First-principles data

Crystal & Symmetry & System & Method & Result \\
\hline
atokite (Pd$_{3}$Sn) & - & Sn-119 Mossbauer data & r2SCAN & tin isomer shift referenced to SnO$_{2}$ or CaSnO$_{3}$ 1.71 mm/s; electric quadrupole splitting at the tin nucleus 0.00 mm/s \\
Li$_{4}$Sr$_{2}$PbSn & Pmm2 & Sn-119 Mossbauer data & r2SCAN & tin isomer shift referenced to SnO$_{2}$ or CaSnO$_{3}$ 1.77 mm/s; electric quadrupole splitting at the tin nucleus -0.63 mm/s; main component V$_{zz}$ of the EFG tensor at Sn 7.61 ×10²¹ V/m²; (V$_{xx}$ − V$_{yy}$)/V$_{zz}$ at the Sn site 0.04 \\
Ba2 O6 Sn1 Y1 & Fm-3m & 119Sn Mössbauer spectrum & r2SCAN & tin isomer shift referenced to SnO$_{2}$ or CaSnO$_{3}$ 0.06 mm/s; electric quadrupole splitting at the tin nucleus 0.00 mm/s \\
Y$_{5}$Ga$_{2}$Sn & I4/mcm & Sn-119 Mossbauer data & r2SCAN & tin isomer shift referenced to SnO$_{2}$ or CaSnO$_{3}$ 1.69 mm/s; electric quadrupole splitting at the tin nucleus -0.16 mm/s; main component V$_{zz}$ of the EFG tensor at Sn 1.98 ×10²¹ V/m²; (V$_{xx}$ − V$_{yy}$)/V$_{zz}$ at the Sn site 0.00 \\
Ag$_{3}$In$_{2}$Sn & Cmcm & Sn-119 Mossbauer data & r2SCAN & tin isomer shift referenced to SnO$_{2}$ or CaSnO$_{3}$ 2.39 mm/s; electric quadrupole splitting at the tin nucleus 0.90 mm/s; main component V$_{zz}$ of the EFG tensor at Sn -10.1 ×10²¹ V/m²; (V$_{xx}$ − V$_{yy}$)/V$_{zz}$ at the Sn site 0.68 \\
C$_{4}$H$_{10}$SeSn & P2$_{1}$/c & Sn-119 Mossbauer data & r2SCAN+rVV10 & tin isomer shift referenced to SnO$_{2}$ or CaSnO$_{3}$ 1.27 mm/s; electric quadrupole splitting at the tin nucleus -0.59 mm/s; main component V$_{zz}$ of the EFG tensor at Sn 6.41 ×10²¹ V/m²; (V$_{xx}$ − V$_{yy}$)/V$_{zz}$ at the Sn site 0.84 \\
Hf$_{10}$VSnSb$_{4}$ & I422 & Sn-119 Mossbauer data & r2SCAN & tin isomer shift referenced to SnO$_{2}$ or CaSnO$_{3}$ 1.50 mm/s; electric quadrupole splitting at the tin nucleus 0.45 mm/s; main component V$_{zz}$ of the EFG tensor at Sn -5.38 ×10²¹ V/m²; (V$_{xx}$ − V$_{yy}$)/V$_{zz}$ at the Sn site 0.01 \\
CaLaFeSnO6 & Pc & 119Sn Mössbauer spectrum & r2SCAN & tin isomer shift referenced to SnO$_{2}$ or CaSnO$_{3}$ 0.18 mm/s; electric quadrupole splitting at the tin nucleus -0.12 mm/s; main component V$_{zz}$ of the EFG tensor at Sn 1.30 ×10²¹ V/m²; (V$_{xx}$ − V$_{yy}$)/V$_{zz}$ at the Sn site 0.91 \\
Li$_{2}$SnF$_{6}$ & P4$_{2}$/mnm & Sn-119 Mossbauer data & r2SCAN & tin isomer shift referenced to SnO$_{2}$ or CaSnO$_{3}$ -0.29 mm/s; electric quadrupole splitting at the tin nucleus 0.36 mm/s; main component V$_{zz}$ of the EFG tensor at Sn -4.26 ×10²¹ V/m²; (V$_{xx}$ − V$_{yy}$)/V$_{zz}$ at the Sn site 0.43 \\
AuSn & I4/mmm & Sn-119 Mossbauer data & r2SCAN & tin isomer shift referenced to SnO$_{2}$ or CaSnO$_{3}$ 2.54 mm/s; electric quadrupole splitting at the tin nucleus -0.17 mm/s; main component V$_{zz}$ of the EFG tensor at Sn 1.88 ×10²¹ V/m²; (V$_{xx}$ − V$_{yy}$)/V$_{zz}$ at the Sn site 0.80 \\
Tl$_{2}$SnVBr$_{6}$ & P2$_{1}$/c & Sn-119 Mossbauer data & r2SCAN+rVV10 & tin isomer shift referenced to SnO$_{2}$ or CaSnO$_{3}$ 4.20 mm/s; electric quadrupole splitting at the tin nucleus 0.11 mm/s; main component V$_{zz}$ of the EFG tensor at Sn -1.30 ×10²¹ V/m²; (V$_{xx}$ − V$_{yy}$)/V$_{zz}$ at the Sn site 0.63 \\
C$_{6}$H$_{12}$Cl$_{4}$N$_{2}$O$_{2}$Sn & P-1 & Sn-119 Mossbauer data & r2SCAN+rVV10 & tin isomer shift referenced to SnO$_{2}$ or CaSnO$_{3}$ 1.14 mm/s; electric quadrupole splitting at the tin nucleus 2.33 mm/s; main component V$_{zz}$ of the EFG tensor at Sn -27.7 ×10²¹ V/m²; (V$_{xx}$ − V$_{yy}$)/V$_{zz}$ at the Sn site 0.31 \\
Pt$_{6}$Cu$_{5}$Sn & Cmmm & Sn-119 Mossbauer data & r2SCAN & tin isomer shift referenced to SnO$_{2}$ or CaSnO$_{3}$ 1.22 mm/s; electric quadrupole splitting at the tin nucleus 0.55 mm/s; main component V$_{zz}$ of the EFG tensor at Sn -6.63 ×10²¹ V/m²; (V$_{xx}$ − V$_{yy}$)/V$_{zz}$ at the Sn site 0.07 \\
Pt$_{2}$AgSn & P4/mmm & Sn-119 Mossbauer data & r2SCAN & tin isomer shift referenced to SnO$_{2}$ or CaSnO$_{3}$ 1.51 mm/s; electric quadrupole splitting at the tin nucleus 0.44 mm/s; main component V$_{zz}$ of the EFG tensor at Sn -5.32 ×10²¹ V/m²; (V$_{xx}$ − V$_{yy}$)/V$_{zz}$ at the Sn site 0.00 \\
CaPt$_{2}$AlSn & P4/nmm & Sn-119 Mossbauer data & r2SCAN & tin isomer shift referenced to SnO$_{2}$ or CaSnO$_{3}$ 1.67 mm/s; electric quadrupole splitting at the tin nucleus 0.60 mm/s; main component V$_{zz}$ of the EFG tensor at Sn -7.22 ×10²¹ V/m²; (V$_{xx}$ − V$_{yy}$)/V$_{zz}$ at the Sn site 0.00 \\
Au$_{4}$GaSn & C2/m & Sn-119 Mossbauer data & r2SCAN & tin isomer shift referenced to SnO$_{2}$ or CaSnO$_{3}$ 2.06 mm/s; electric quadrupole splitting at the tin nucleus -1.29 mm/s; main component V$_{zz}$ of the EFG tensor at Sn 14.4 ×10²¹ V/m²; (V$_{xx}$ − V$_{yy}$)/V$_{zz}$ at the Sn site 0.69 \\
Ni$_{4}$SnAs$_{3}$ & Imm2 & Sn-119 Mossbauer data & r2SCAN & tin isomer shift referenced to SnO$_{2}$ or CaSnO$_{3}$ 1.96 mm/s; electric quadrupole splitting at the tin nucleus -0.66 mm/s; main component V$_{zz}$ of the EFG tensor at Sn 7.07 ×10²¹ V/m²; (V$_{xx}$ − V$_{yy}$)/V$_{zz}$ at the Sn site 0.89 \\
Ca$_{2}$Ir$_{2}$Sn & C2/c & Sn-119 Mossbauer data & r2SCAN & tin isomer shift referenced to SnO$_{2}$ or CaSnO$_{3}$ 1.68 mm/s; electric quadrupole splitting at the tin nucleus 1.47 mm/s; main component V$_{zz}$ of the EFG tensor at Sn -17.6 ×10²¹ V/m²; (V$_{xx}$ − V$_{yy}$)/V$_{zz}$ at the Sn site 0.24 \\
AgGaSnSe$_{4}$ & I-4 & Sn-119 Mossbauer data & r2SCAN+rVV10 & tin isomer shift referenced to SnO$_{2}$ or CaSnO$_{3}$ 1.65 mm/s; electric quadrupole splitting at the tin nucleus -0.21 mm/s; main component V$_{zz}$ of the EFG tensor at Sn 2.56 ×10²¹ V/m²; (V$_{xx}$ − V$_{yy}$)/V$_{zz}$ at the Sn site 0.00 \\
BaCu$_{2}$Sn & R-3m & Sn-119 Mossbauer data & r2SCAN & tin isomer shift referenced to SnO$_{2}$ or CaSnO$_{3}$ 1.53 mm/s; electric quadrupole splitting at the tin nucleus -0.04 mm/s; main component V$_{zz}$ of the EFG tensor at Sn 0.50 ×10²¹ V/m²; (V$_{xx}$ − V$_{yy}$)/V$_{zz}$ at the Sn site 0.00 \\
Li$_{2}$MgSnBr$_{6}$ & R3 & Sn-119 Mossbauer data & r2SCAN+rVV10 & tin isomer shift referenced to SnO$_{2}$ or CaSnO$_{3}$ 4.26 mm/s; electric quadrupole splitting at the tin nucleus -0.08 mm/s; main component V$_{zz}$ of the EFG tensor at Sn 0.98 ×10²¹ V/m²; (V$_{xx}$ − V$_{yy}$)/V$_{zz}$ at the Sn site 0.00 \\
CdSnSbAs & R3m & Sn-119 Mossbauer data & r2SCAN+rVV10 & tin isomer shift referenced to SnO$_{2}$ or CaSnO$_{3}$ 1.96 mm/s; electric quadrupole splitting at the tin nucleus 0.78 mm/s; main component V$_{zz}$ of the EFG tensor at Sn -9.38 ×10²¹ V/m²; (V$_{xx}$ − V$_{yy}$)/V$_{zz}$ at the Sn site 0.00 \\
Ca$_{2}$Rh$_{2}$Sn & C2/c & Sn-119 Mossbauer data & r2SCAN & tin isomer shift referenced to SnO$_{2}$ or CaSnO$_{3}$ 1.77 mm/s; electric quadrupole splitting at the tin nucleus 1.10 mm/s; main component V$_{zz}$ of the EFG tensor at Sn -13.2 ×10²¹ V/m²; (V$_{xx}$ − V$_{yy}$)/V$_{zz}$ at the Sn site 0.22 \\
Na2USnTe4 & P2/m & 119Sn Mössbauer spectrum & r2SCAN+rVV10 & tin isomer shift referenced to SnO$_{2}$ or CaSnO$_{3}$ 3.67 mm/s; electric quadrupole splitting at the tin nucleus -0.19 mm/s; main component V$_{zz}$ of the EFG tensor at Sn 2.25 ×10²¹ V/m²; (V$_{xx}$ − V$_{yy}$)/V$_{zz}$ at the Sn site 0.33 \\
La$_{2}$Co$_{2}$Sn & C2/c & Sn-119 Mossbauer data & r2SCAN & tin isomer shift referenced to SnO$_{2}$ or CaSnO$_{3}$ 1.72 mm/s; electric quadrupole splitting at the tin nucleus -0.19 mm/s; main component V$_{zz}$ of the EFG tensor at Sn 2.23 ×10²¹ V/m²; (V$_{xx}$ − V$_{yy}$)/V$_{zz}$ at the Sn site 0.49 \\
La$_{5}$Sn$_{3}$P & P6$_{3}$/mcm & Sn-119 Mossbauer data & r2SCAN & tin isomer shift referenced to SnO$_{2}$ or CaSnO$_{3}$ 1.92 mm/s; electric quadrupole splitting at the tin nucleus -0.91 mm/s; main component V$_{zz}$ of the EFG tensor at Sn 10.9 ×10²¹ V/m²; (V$_{xx}$ − V$_{yy}$)/V$_{zz}$ at the Sn site 0.07 \\
Zr$_{2}$Ni$_{2}$SnSb & I-42d & Sn-119 Mossbauer data & r2SCAN & tin isomer shift referenced to SnO$_{2}$ or CaSnO$_{3}$ 1.50 mm/s; electric quadrupole splitting at the tin nucleus 0.07 mm/s; main component V$_{zz}$ of the EFG tensor at Sn -0.89 ×10²¹ V/m²; (V$_{xx}$ − V$_{yy}$)/V$_{zz}$ at the Sn site 0.00 \\
Cs$_{2}$KSn$_{2}$Cl$_{7}$ & I4/mmm & Sn-119 Mossbauer data & r2SCAN+rVV10 & tin isomer shift referenced to SnO$_{2}$ or CaSnO$_{3}$ 4.23 mm/s; electric quadrupole splitting at the tin nucleus 0.06 mm/s; main component V$_{zz}$ of the EFG tensor at Sn -0.74 ×10²¹ V/m²; (V$_{xx}$ − V$_{yy}$)/V$_{zz}$ at the Sn site 0.00 \\
WFeSn & F-43m & Sn-119 Mossbauer data & r2SCAN & tin isomer shift referenced to SnO$_{2}$ or CaSnO$_{3}$ 1.34 mm/s; electric quadrupole splitting at the tin nucleus 0.00 mm/s \\
LaNi$_{2}$SnAs & P4/nmm & Sn-119 Mossbauer data & r2SCAN & tin isomer shift referenced to SnO$_{2}$ or CaSnO$_{3}$ 1.71 mm/s; electric quadrupole splitting at the tin nucleus -0.29 mm/s; main component V$_{zz}$ of the EFG tensor at Sn 3.49 ×10²¹ V/m²; (V$_{xx}$ − V$_{yy}$)/V$_{zz}$ at the Sn site 0.00 \\
Cu$_{2}$Sn & Fd-3m & Sn-119 Mossbauer data & r2SCAN & tin isomer shift referenced to SnO$_{2}$ or CaSnO$_{3}$ 2.37 mm/s; electric quadrupole splitting at the tin nucleus 0.00 mm/s \\
BaAuInSn$_{2}$ & I4mm & Sn-119 Mossbauer data & r2SCAN & tin isomer shift referenced to SnO$_{2}$ or CaSnO$_{3}$ 2.31 mm/s; electric quadrupole splitting at the tin nucleus 1.16 mm/s; main component V$_{zz}$ of the EFG tensor at Sn -13.8 ×10²¹ V/m²; (V$_{xx}$ − V$_{yy}$)/V$_{zz}$ at the Sn site 0.32 \\